{"compound": "monoclinic intermetallic PtAu₂Sn₄", "space_group": "C2/m, monoclinic", "method": "r²SCAN", "ε2^inter(3 eV)": 12, "ε2^inter(5 eV)": 4.9}